We ran transition-state theory on rev-vdW-DF2//r2SCAN+rVV10 (no better than guessing on published processes) on the initial uptake of Mo(C6H6)2 after the inhibitor acetylacetone (enol) (100 Pa; a full layer wherever it stays) on bare molybdenum(110) versus amorphous SiO2, OH coverage 4.1 nm⁻² (P_prec = 10 Pa) (remark: this method missed its lab check on sticking probabilities; first steps on ideal surfaces, not a film's selectivity; one patch of a glass that a learned potential made; the limits are for a further step that takes 1 s or no time; the slab has a lower form; this approach missed its lab check on selectivity; uptake on Mo(110) is rough; uptake on SiO2 may be too low) and found that its lower limit of log10 of the uptake rate on Mo(110) over that on SiO2 (150 °C) is -19.2, its lower limit of log10 of the uptake rate on Mo(110) over that on SiO2 (250 °C) is -14.9, its lower limit of log10 of the uptake rate on Mo(110) over that on SiO2 (350 °C) is -11.9, its upper limit of log10 of the uptake rate on Mo(110) over that on SiO2 (150 °C) is -15.8, its upper limit of log10 of the uptake rate on Mo(110) over that on SiO2 (250 °C) is -9.5 and its upper limit of log10 of the uptake rate on Mo(110) over that on SiO2 (350 °C) is -5.2.